DFT results

compound  space group  case  theory  maximum local spin moment [μB]
ScCrO4  I4_1/amd  initial structure Fddd  hybrid DFT (HSE06)  1.001